Simulation summary

According to PBEsol, Hf3NbC2Si2 (space group P3m1) (+4.5% uniaxial strain along [1-100]) has a DOS within ~0.2 eV of E_F of 0.414 states/eV per atom, a strain energy of 15.50 meV/atom and a stress along the uniaxial loading direction (positive for tension) of 8.307 GPa.